Crystal; System; Method; Bader charge of the reacting Ti atom at the transition state [e]; Bader charge of the reacting S atom at the transition state [e]
pristine TiN(100); "reaction C6H5S* + H2 → PhSH + H* at a full inhibitor layer of benzenethiol (bound by PhSH → C6H5S* + ½ H2; 2.8 per nm²), 1.78 nm² surface unit cell"; r2SCAN+rVV10; 1.87; -0.20